Ni2ZrSnO6 (space group R3); r2SCAN+U; mean onsite force constant of the nickel atoms: 191 N/m; mean onsite force constant of the zirconium atoms: 332 N/m; mean onsite force constant of the tin atoms: 411 N/m; mean onsite force constant of the oxygen atoms: 206 N/m
Ba4Te3Se (space group Cmmm); r2SCAN+rVV10; mean onsite force constant of the barium atoms: 61 N/m; mean onsite force constant of the tellurium atoms: 59 N/m; mean onsite force constant of the selenium atoms: 45 N/m
ZnNiGaO4 (space group C2/c); r2SCAN+U; mean onsite force constant of the zinc atoms: 171 N/m; mean onsite force constant of the nickel atoms: 405 N/m; mean onsite force constant of the gallium atoms: 280 N/m; mean onsite force constant of the oxygen atoms: 231 N/m
Y2CSe (space group R3m); DFT (r2SCAN); mean onsite force constant of the yttrium atoms: 151 N/m; mean onsite force constant of the carbon atoms: 116 N/m; mean onsite force constant of the selenium atoms: 106 N/m
Bi2O2Se (space group I4/mmm); DFT (r2SCAN); mean onsite force constant of the bismuth atoms: 131 N/m; mean onsite force constant of the oxygen atoms: 127 N/m; mean onsite force constant of the selenium atoms: 49 N/m
BiIn2Te4 (space group P4/nnc); r2SCAN+rVV10; mean onsite force constant of the bismuth atoms: 71 N/m; mean onsite force constant of the indium atoms: 111 N/m; mean onsite force constant of the tellurium atoms: 86 N/m
Tm(SeO3)Cl (space group Pnma); DFT (r2SCAN); mean onsite force constant of the thulium atoms: 226 N/m; mean onsite force constant of the selenium atoms: 549 N/m; mean onsite force constant of the chlorine atoms: 58 N/m; mean onsite force constant of the oxygen atoms: 246 N/m
Ca2MgN2 (space group P2_1/c); DFT (r2SCAN); mean onsite force constant of the calcium atoms: 132 N/m; mean onsite force constant of the magnesium atoms: 161 N/m; mean onsite force constant of the nitrogen atoms: 140 N/m